[r2SCAN] K2Ge2F4ICl (Pm) (remark: doubtful): average electron effective mass = 0.99 m_0
[r2SCAN] CsSrCaO6Cl (R3): average electron effective mass = 0.81 m_0
[HSE06] Na2SnCl4 (Cmmm): average electron effective mass = 0.66 m_0
[r2SCAN+D3(BJ)] C2H7N3O2 (P-1), at 1 GPa: average electron effective mass = 3.00 m_0
[HSE06] rhombohedral Mg2LaTaO6 (R-3), +3% uniaxial strain along [11-20] (remark: doubtful: two programs disagree under PBEsol): average electron effective mass = 0.84 m_0
[r2SCAN+rVV10] monoclinic C10H12N2 (P21/c), at 2 GPa: average electron effective mass = 1.16 m_0
[HSE06] AlB2N3 (P63/m): average electron effective mass = 0.42 m_0
[r2SCAN] rhombohedral LiZnSeH (R-3m): average electron effective mass = 0.51 m_0